the reaction SiH2Cl2* → SiHCl2* + H* on Si-terminated CoSi2(111) precovered with 5.4 SiCl per nm² (surface cell area 1.12 nm²) was studied in optB88-vdW//rev-vdW-DF2 (remark: not checked against measurements), where its energy of reaction with all species adsorbed separately equals -0.18 eV.
Within TASK on r2SCAN+rVV10 geometries, 2H-WSe₂ (space group P63/mmc) with Ta replacing 2% of the W atoms (3.2×10²⁰ cm⁻³) (ordered uncharged dopants in a bulk layered crystal, r2SCAN+rVV10-optimized lattice of the undoped material, spin-orbit effects ignored) (remark: the same calculation in HSE06 missed its lab check; the sampled k-points may miss some valleys) is found to have a hole effective mass from the plasma frequency (undoped host in jellium, same p) of 0.820 m₀ and an unscreened plasma energy of the undoped host at the same hole concentration with a jellium background of 0.736 eV.
Within optB88-vdW//rev-vdW-DF2, the elementary step CH₃C(CH₂)NC* + * → CH₃C(CH)NC* + H* on Ni(111) (remark: not checked against measurements) is found to have an energy of reaction with all species adsorbed separately of -0.04 eV.
An O atom (bonded to 3 In; 3.03 Å from the defect) at an O vacancy (charge +2; the missing O was bonded to 3 In and 1 Zn; nearest metals Zn at 2.1 Å, In at 2.2 Å, In at 2.3 Å, In at 2.3 Å and Ga at 3.4 Å) in a-In–Ga–Zn–O with cation ratio In:Ga:Zn = 10:1:1 was studied in r2SCAN (remark: such values missed their lab check; a learned potential made the glass), where its ¹⁷O quadrupolar coupling constant C_Q equals 5.62 MHz and its asymmetry parameter of the nuclear quadrupole interaction equals 0.54.